Simulation summary

crystal	symmetry	case	method	remark	result
TaNb2Mo3	Cmmm	Mn substituting for Mo (next to 4 Mo and 4 Nb), 1 in 12	PBEsol	-	density of states N(E) averaged over approximately E<sub>F</sub> ± 0.4 eV 0.728 states/eV per atom
tetragonal LiKS	P4/nmm, no. 129	(100) surface, 4.3 Å thick film	LDA	-	calculated minimum vertical band gap 1.614 eV
Ca2Pt7ZnP3	I-4m2	-	HSE06	-	density of states N(E) averaged over approximately E<sub>F</sub> ± 0.4 eV 0.236 states/eV per atom
hexagonal NbTaCN	P6<sub>3</sub>mc, no. 186	neutral N vacancy (V<sub>N</sub>), 32-atom simulation cell, with respect to the elemental phases	r2SCAN	-	formation enthalpy 2.71 eV
trigonal AlGa<sub>2</sub>As<sub>2</sub>Sb	P3m1, no. 156	substitutional Si impurity at the As site (Si<sub>As</sub>) (site 1 of 4), 1 of 12 replaced	PBEsol	-	ΔE<sub>sub</sub> 1.14 eV
monoclinic Ag<sub>4</sub>SbSe<sub>4</sub>	C2/m, no. 12	(110) surface, 7.4 Å thick film	rMS-RPBEl	-	EA 5.18 eV
orthorhombic PtY<sub>2</sub>	Pnma, no. 62	substitutional Ag impurity at the Pt site (Ag<sub>Pt</sub>), 1 of 8 replaced	PBEsol	-	density of states N(E) averaged over approximately E<sub>F</sub> ± 0.4 eV 0.939 states/eV per atom
orthorhombic Ag<sub>2</sub>Cs<sub>3</sub>Cl<sub>3</sub>Br<sub>2</sub>	Fmmm, no. 69	substitutional I impurity at the Cl site (I<sub>Cl</sub>) (next to 6 Cs), 1 of 9 replaced	LDA	-	calculated widest gap in the density of states around E<sub>F</sub> 1.497 eV; calculated HOMO-LUMO energy gap ΔE<sub>HL</sub> 1.497 eV
cubic BFN	Fm-3m, no. 225	-	PBEsol+SOC	not the ground state	largest local magnetic moment (spin contribution) 3.968 μ_B; maximum absolute local orbital moment 0.021 μ_B
monoclinic TiHf<sub>3</sub>Se<sub>8</sub>	P2/m, no. 10	substitutional As impurity at the Se site (As<sub>Se</sub>) (site 3 of 4), with 4.17% arsenic	HSE06+D3(BJ)	-	density of states N(E) averaged over approximately E<sub>F</sub> ± 0.4 eV 0.147 states/eV per atom
HfTiSSe3	Pm	-	r²SCAN+D3(BJ)	-	heat of formation -1.48 eV per atom
rhombohedral AlZn<sub>2</sub>Ba	R3m, no. 160	neutral Ba vacancy (V<sub>Ba</sub>), 32 atoms/cell	PBEsol	-	density of states N(E) averaged over approximately E<sub>F</sub> ± 0.4 eV 0.582 states/eV per atom
Ag5Al	Cmmm	neutral Ag vacancy (site 1 of 3), 36-atom cell, Ag-rich	r2SCAN	-	formation enthalpy 0.64 eV
hexagonal Sc<sub>2</sub>KRbS<sub>4</sub>	P-6m2, no. 187	neutral S vacancy (V<sub>S</sub>) (site 1 of 2), 32 atoms/cell	r2SCAN	-	mean radial shift ⟨Δr⟩ of the defect's first neighbours (negative if inward) 0.052 angstrom; max. displacement of host atoms 0.052 angstrom
triclinic Bi<sub>2</sub>HgSn<sub>2</sub>	P-1, no. 2	(100) surface, 17.6 Å thick film	PBEsol	-	surface formation energy 0.48 J m⁻²
monoclinic potassium tetraiodoaurate	P2<sub>1</sub>/c, no. 14	(001) surface, 13.5 Å thick film	HSE06	-	valence band maximum below the vacuum level 6.12 eV